First-principles data

formula, space group, functional, shortest Pd-Pd distance [Å]
Pd, Fm-3m, rev-vdW-DF2, 2.769